{"formula": "Ti₅VCrBi", "sg": "Pmm2", "xc": "PBEsol+DMFT at 600 K with a fixed double counting, paramagnetic", "theoretical paramagnetic-phase band gap from dynamical mean-field theory [eV]": 0.0, "DMFT instantaneous local magnetic moment [Bohr magnetons]": 2.97, "DMFT persistent local moment [Bohr magnetons]": 2.25}
{"formula": "MnO", "sg": "Pbca", "xc": "r2SCAN+U", "bulk modulus B_0 [GPa]": 106, "measured": "MnO (B1, Fm-3m): bulk modulus 142 GPa (isotherm reduced from Hugoniot, Birch-Murnaghan fit with K' fixed at 4, shock compression)"}